Computed values

Calculations on aqueous [TiF2(OH)3(H2O)]⁻ + H⁺ + e⁻ → [TiF2(OH)2(H2O)2]⁻ with r2SCAN-D4/SMD//B3LYP-D4 with 12 explicit outer waters (remark: the method's mean absolute error on like measurements is 0.30 V) yield a standard reduction potential vs SHE of -0.74 V.